Crystal & Case & Method & Remark & Result \\
\hline
a-HfO2 terminated by OH at an areal density of 6.7 nm⁻² & band of the O-H stretch of weakly hydrogen-bonded OH bonded to two Hf (the higher in wavenumber of 2 such; 2 modes per cell) at the reacting site before the step O-H* + O-HfCl3* → (O)2HfCl2* + HCl (earlier: HfCl4 binds at O-H and loses Cl as HCl), 1.2 nm² cell & r2SCAN+rVV10 & one small patch, and a learned potential made the glass & average length of the stretching bonds 0.965 angstrom; k∥ (Cartesian, interatomic, along the bond) 47.8 eV/Å²; d(H···Cl/O) 2.57 angstrom \\
a-InGaZnO (In:Ga:Zn = 3:2:1) & O atom (bonded to 2 In and 2 Ga at 1.89 to 2.31 Å), defect-free, quenched sample 6 & r2SCAN with semicore states & such values missed their lab check; a learned potential made the glass & oxygen-17 quadrupolar coupling C_Q 2.37 MHz \\
Al(CH3CH(CH2)CH3)F2 on the Al-terminated NiAl(100) surface & - & detailed balance with unit sticking on optB88-vdW//rev-vdW-DF2 & the same calculation in rev-vdW-DF2 missed its lab check on binding energies & log10 of the desorption rate constant in s⁻¹ at 200 °C -10.6; log10 of the desorption rate constant in s⁻¹ at 300 °C -5.6; log10 of the desorption rate constant in s⁻¹ at 400 °C -2.1 \\
near-interface O vacancy in SiO2/Si(111) & 1.9 Å into the amorphous SiO2 from interface 1, at a site bonded to 2 Si & HISS & one site in one model; shallow levels aren't counted & stable charge state throughout the Si band gap 0.00 e \\
[Ce(H2PO2)(H2O)7]²⁺ in aqueous solution & dodecahedral, doublet, ligand bound by 1 O; ligand, in any protonation state: hypophosphite & ωB97M-V/SMD//B3LYP-D4 with no outer waters & - & Wiberg index of the cerium–oxygen bond to the ligand 0.49; minimum Ce–water Wiberg bond order 0.28; maximum Ce–OH₂ Wiberg bond index 0.31 \\
Ir(CH2CH) on Ir(100) & - & r2SCAN+rVV10//rev-vdW-DF2 & the same calculation in rev-vdW-DF2 missed its lab check & formation energy, ΔE_form, using solid Ir, CH4 gas and H2 gas as references 2.04 eV \\
interstitial H near the SiO2/4H-SiC interfaces on both polar faces (model 3) & 5.0 Å into the amorphous SiO2 from interface 1, the Si face, (0001), of 4H-SiC against SiO2, bonded to 1 O at charge +1, bonded to 1 Si at charge -1 & DFT-r2SCAN & one site in one model; the same calculation in HSE06 missed its lab check & thermodynamic transition level ε(+1/-1) relative to the 4H-SiC valence band maximum 1.57 eV \\
cubic In2O3 & F_O–Vac_In complex, on the In site with 6 O neighbours at a mean 2.19 Å, net spin 1 μB at charge -1 and 0 μB at charge -2 & HISS & one charge is never the lowest (negative U); the host also self-traps holes; such values missed their lab check & emission bandwidth at 0 K for hole capture by a center of charge -2 0.48 eV \\